Simulation summary

According to r²SCAN, an O atom (bonded to 2 In and 1 Ga; 3.32 Å from the defect) at an O vacancy holding one H (charge -1; as H on metal; the missing O was bonded to 2 In and 1 Ga; nearest metals Ga at 2.0 Å, In at 2.6 Å, In at 2.9 Å, Ga at 2.9 Å and Zn at 3.3 Å) in underdense amorphous InGaZnO<sub>4</sub> of density 5.53 g/cm³ (remark: such values missed their lab check; a learned potential made the glass; metals trap two of the electrons, and in HSE06 such forms are almost never as stable as charge +1) has an oxygen-17 quadrupolar coupling C_Q of 5.31 MHz and an asymmetry parameter of the nuclear quadrupole interaction of 0.48.